* Cr (110) coating on CdF2 (110): r²SCAN+rVV10 with HSE06 band edges n-type Schottky barrier -0.36 eV
* VRh3 (100) [Pm-3m]/AlAs (100) [F-43m] interface: r²SCAN+rVV10 with HSE06 band edges (remark: this method failed a lab check: a barrier's change between two metals on one substrate) n-type Schottky barrier 1.46 eV, p-type Schottky barrier 0.51 eV
* HoHg (110) [Pm-3m]/CsHgF3 (110) [Pm-3m] interface: r²SCAN+rVV10 with HSE06 band edges (remark: this method failed a lab check: a barrier's change between two metals on one substrate; 4f levels left out) n-type Schottky barrier 0.14 eV, p-type Schottky barrier 2.19 eV
* HfSi on InAlAs2(110): r²SCAN with HSE06 band edges (remark: this method failed a lab check: a barrier's change between two contacts on one III–V crystal; this method failed a lab check: a barrier's change between two nitrides or other such compounds on Si or Ge) n-type Schottky barrier 0.42 eV, p-type Schottky barrier 0.94 eV
* Mo2B/α-Ga2O3 (0001): r²SCAN with HSE06 band edges (remark: this method failed its lab check) n-type Schottky barrier 0.81 eV, p-type Schottky barrier 3.81 eV
* MoSi2 on Si(111), with segregated As: r²SCAN with HSE06 band edges (remark: this method failed its lab check) n-type Schottky barrier 0.53 eV, p-type Schottky barrier 0.59 eV
* monolayer TiS3 contacted by Ni (110): r²SCAN+rVV10 with HSE06 band edges (remark: the sheet didn't stay whole; this method failed a lab check: a barrier's change between two contacts, against spectra) n-type Schottky barrier 0.253 eV, p-type Schottky barrier 0.862 eV
* YPt3 (100) [Pm-3m]/CoAl2O4 (100) [Fd-3m] interface: r²SCAN+rVV10 with HSE06 band edges (remark: this method failed a lab check: a barrier's change between two metals on one substrate) n-type Schottky barrier 3.10 eV, p-type Schottky barrier 1.99 eV
* TiIr3/GaN (0001): r²SCAN with HSE06 band edges (remark: this method failed its lab check) n-type Schottky barrier 1.08 eV, p-type Schottky barrier 2.07 eV
* Ti3Sb/c-BN (001): r²SCAN with HSE06 band edges (remark: this method failed its lab check) n-type Schottky barrier 3.06 eV, p-type Schottky barrier 2.72 eV
* PdSn/Si (100): r²SCAN with HSE06 band edges (remark: this method failed its lab check) n-type Schottky barrier 0.58 eV, p-type Schottky barrier 0.54 eV
* Nb3Si2 (111) [P4/mbm]/Sm2O2S (01-11) [P-3m1] interface: r²SCAN+rVV10 with HSE06 band edges (remark: this method failed a lab check: a barrier's change between two metals on one substrate; 4f levels left out) n-type Schottky barrier 0.63 eV, p-type Schottky barrier 3.31 eV
* I41/amd YSi2(103) on Pnma MoO3(100): r²SCAN+rVV10 with HSE06 band edges (remark: this method failed a lab check: a barrier's change between two metals on one substrate) n-type Schottky barrier 0.18 eV, p-type Schottky barrier 3.02 eV
* Fm-3m Ir(110) on P-31m BaSb2O6(10-11): r²SCAN+rVV10 with HSE06 band edges (remark: this method failed a lab check: a barrier's change between two metals on one substrate) n-type Schottky barrier 1.05 eV, p-type Schottky barrier 3.81 eV
* LaPb3 (100) [Pm-3m]/Zr3GeO8 (001) [I-42m] interface: r²SCAN+rVV10 with HSE06 band edges (remark: this method failed a lab check: a barrier's change between two metals on one substrate) n-type Schottky barrier 2.20 eV, p-type Schottky barrier 3.51 eV
* LaPd3 (110) [Pm-3m]/La2O2Te (103) [I4/mmm] interface: r²SCAN+rVV10 with HSE06 band edges (remark: this method failed a lab check: a barrier's change between two metals on one substrate) n-type Schottky barrier 1.34 eV, p-type Schottky barrier 1.28 eV
* OsB2/Ge (100): r²SCAN with HSE06 band edges (remark: this method failed its lab check) n-type Schottky barrier 0.56 eV, p-type Schottky barrier 0.10 eV
* RhTe (10-10) [P63/mmc]/Si3N4 (10-10) [P63/m] interface: r²SCAN+rVV10 with HSE06 band edges (remark: this method failed a lab check: a barrier's change between two metals on one substrate) n-type Schottky barrier 4.03 eV, p-type Schottky barrier 1.76 eV
* C54-TiSi2(111) on Si(001) with an hydrogen interstitial at the interface, 1.12×10¹⁴ atoms/cm²: DFT-r2SCAN (remark: an idealized interface; this method failed its lab check) n-type Schottky barrier height 0.34 eV, p-type Schottky barrier height 0.44 eV
* La (111) coating on YF3 (111): r²SCAN+rVV10 with HSE06 band edges n-type Schottky barrier 2.54 eV
* Fm-3m Al(110) on Cmm2 V2MoO8(010): r²SCAN+rVV10 with HSE06 band edges (remark: this method failed a lab check: a barrier's change between two metals on one substrate) n-type Schottky barrier -0.19 eV, p-type Schottky barrier 2.14 eV
* ZrCr2/O-terminated diamond (111): r²SCAN with HSE06 band edges (remark: this method failed its lab check) n-type Schottky barrier 3.87 eV, p-type Schottky barrier 1.43 eV
* Zr2Si/3C-SiC (100): r²SCAN with HSE06 band edges (remark: this method failed its lab check) n-type Schottky barrier 0.54 eV, p-type Schottky barrier 1.68 eV
* Fm-3m HfB12(111) on P6322 BaAl2O4(0001): r²SCAN+rVV10 with HSE06 band edges (remark: this method failed a lab check: a barrier's change between two metals on one substrate) n-type Schottky barrier 0.67 eV, p-type Schottky barrier 4.97 eV